Computed values

1. Sc substituting for Ga paired with O substituting for N at the 180° domain wall on (21-30) in wurtzite GaN, IDB* domain wall, kink-to-kink distance 2½ cells, step carried by the kinks already present, charge +1, two-site defect at (0.333, 0.667, 0) and (0.333, 0.667, -0.5) of the nonpolar parent unit cell, planar defect density of 1 per 87 Å² of wall: LDA on r2SCAN+rVV10 geometries (remark: not checked against measurements) intrinsic domain-wall motion barrier (no defect) for the same wall area 1.146 eV
2. substitutional Al on the Hf site with a paired O vacancy at the 180° domain boundary on the (010) plane in polar Pca2₁ Hf0.5Zr0.5O2, opposite sign of tetragonal distortion in the two domains, no polar-layer offset, local Pbca structure, cations layered along [001], defect of charge +1 at fractional coordinates (0, 0, 0) and (-0.25, -0.25, -0.25) of the paraelectric parent, 3-coordinated oxygen site, wall area 53 Å² per defect, oxygen crosses the cation plane as the wall moves: LDA on r2SCAN+rVV10 geometries (remark: not checked against measurements) intrinsic domain-wall motion barrier (no defect) for the same wall area 0.766 eV
3. C substituting for N at the 180° domain wall on (21-30) in wurtzite AlN, kinked IDB* (one kink per 2½ cells) advancing by kink motion, -2% biaxial strain in the plane normal to the polar axis, defect charge -1, wall area per defect 81 Å²: PBEsol on r2SCAN+rVV10 geometries (remark: not checked against measurements) intrinsic domain-wall motion barrier (no defect) for the same wall area 1.161 eV
4. Ta substituting for Ga at the 180° domain wall on (21-30) in wurtzite GaN, IDB* structure, kink-kink separation 2.5 cells, kink-mediated wall motion using the existing kinks, defect charge state q = +2, areal density 1/(87 Å²) on the wall: PBEsol on r2SCAN+rVV10 geometries (remark: not checked against measurements) intrinsic domain-wall motion barrier (no defect) for the same wall area 1.095 eV
5. substitutional Ca_Hf defect at the (010) 180° domain wall of Pca2_1 Hf0.5Zr0.5O2, Pbca-like wall with tetragonal mode reversed and polar layers in registry, layered cation order along c, q = -2, defect at (0, 0, 0) in the nonpolar parent cell, one defect per 53 Å² of wall, wall motion with O passing through the cation plane: HSE06 on r2SCAN+rVV10 geometries (remark: not checked against measurements) intrinsic domain-wall motion barrier (no defect) for the same wall area 0.849 eV
6. N vacancy at the 180° domain wall on (10-10) in wurtzite AlN, zigzag inversion domain boundary (IDB*), charge state q = +1, one defect per 93 Å² of wall, planar wall motion: r2SCAN on r2SCAN+rVV10 geometries (remark: not checked against measurements) intrinsic domain-wall motion barrier (no defect) for the same wall area 3.110 eV
7. tetragonal Mg-doped PbTiO3 with the Mg_Ti–V_O pair sitting at its 180° (100) domain wall, ab plane clamped to a SrTiO3 substrate, net defect charge 0, positions (0.5, 0.5, 0.5) and (0.5, 0.5, 0) in the non-polar parent unit cell, 65 Å² of wall per defect pair, wall kept flat as it moves: PBEsol on r2SCAN+rVV10 geometries (remark: not checked against measurements) intrinsic domain-wall motion barrier (no defect) for the same wall area 0.317 eV
8. Ce in place of Al at the 180° domain wall on (10-10) in wurtzite AlN, the zigzag inversion boundary IDB*, charge +1, one defect per 93 Å² of wall, wall moving held flat: r2SCAN on r2SCAN+rVV10 geometries (remark: not checked against measurements) intrinsic domain-wall motion barrier (no defect) for the same wall area 3.110 eV
9. Sc substituting for Ga paired with an N vacancy at the 180° domain wall on (10-10) in wurtzite GaN, zigzag inversion domain boundary (IDB*), charge state q = +1, defect at fractional coordinates (0.333, 0.667, 0) and (0.333, 0.667, -0.5) of the non-polar parent cell, one defect per 99 Å² of wall, planar wall motion: PBEsol on r2SCAN+rVV10 geometries (remark: not checked against measurements) intrinsic domain-wall motion barrier (no defect) for the same wall area 3.305 eV
10. Bi_Pb defect at a head-to-tail 90° (101) domain wall in tetragonal PbTiO3, DW area 89 Å² per defect, defect charge state +1, frac. coords. (0, 0, 0) in the nonpolar parent cell: r2SCAN on r2SCAN+rVV10 geometries (remark: not checked against measurements; a lower bound) intrinsic domain-wall motion barrier (no defect) for the same wall area 0.047 eV
11. Si substituting for Al at the 180° domain wall on (21-30) in wurtzite AlN, IDB* structure, kink-kink separation 2.5 cells, kink-mediated wall motion using the existing kinks, defect charge state q = +1, areal density 1/(82 Å²) on the wall: r2SCAN+rVV10 (remark: not checked against measurements) intrinsic domain-wall motion barrier (no defect) for the same wall area 1.025 eV
12. Mg substituting for Al at the 180° domain wall on (21-30) in wurtzite AlN, kinked IDB* (one kink per 2½ cells) advancing by kink motion, +2% biaxial strain in the plane normal to the polar axis, defect charge -1, wall area per defect 82 Å²: r2SCAN+rVV10 (remark: not checked against measurements) intrinsic domain-wall motion barrier (no defect) for the same wall area 0.835 eV
13. a vacancy of Al paired with O in place of N at the 180° domain wall on (11-20) in wurtzite AlN, the armchair inversion boundary, charge -2, defect at (0.333, 0.667, 0) and (-0.333, 0.333, 0) of the non-polar parent's cell, one defect per 107 Å² of wall, wall moving held flat: r2SCAN+rVV10 (remark: not checked against measurements) intrinsic domain-wall motion barrier (no defect) for the same wall area 2.042 eV
14. Y substituting for Al paired with O substituting for N at the 180° domain wall on (10-10) in wurtzite AlN, zigzag inversion domain boundary (IDB*), charge state q = +1, defect at fractional coordinates (0.333, 0.667, 0) and (0.333, 0.667, -0.5) of the non-polar parent cell, one defect per 93 Å² of wall, planar wall motion: HSE06 on r2SCAN+rVV10 geometries (remark: not checked against measurements) intrinsic domain-wall motion barrier (no defect) for the same wall area 3.071 eV
15. substitutional Sn on the Nb site at the 180° (11-20) domain wall of LiNbO3 (R3c), Y-type domain wall, defect charge -1, position (0.5, 0.5, 0.5) referred to the paraelectric parent's rhombohedral cell, one defect per 82 Å² in the wall plane: r2SCAN on r2SCAN+rVV10 geometries (remark: not checked against measurements) intrinsic domain-wall motion barrier (no defect) for the same wall area 0.214 eV
16. Al in place of Hf at the 180° domain wall on (100) in polar orthorhombic (Pca21) HfO2, with the tetragonal pattern kept and the polar layers in register, charge -1, defect at (0.5, 0, 0.5) of the non-polar parent's cell, one defect per 51 Å² of wall, wall moving with oxygen staying in its cation tetrahedron: r2SCAN on r2SCAN+rVV10 geometries (remark: not checked against measurements; depends on the cell's width) intrinsic domain-wall motion barrier (no defect) for the same wall area 0.321 eV